Calculated properties

Formula & Space group & System & Theory & Result \\
\hline
Mg$_2$GeO$_4$ & P-3m1 & - & r2SCAN & static ε$_r$ 8.1 \\
ordered Sn$_{0.5}$Si$_{0.5}$O$_2$ & Cmmm & (001) plane strained biaxially by -3% & G0W0+BSE & n$_{BSE}$(589 nm) 1.871 \\